Crystal & Symmetry & System & Functional & Energy relative to the unstrained cell [meV/atom] & Mean in-plane stress, positive in tension [GPa] \\
\hline
CuPt-ordered In2PAs & R3m & +3% biaxial strain in the (0001) plane & PW91 & 17.05 & 3.057 \\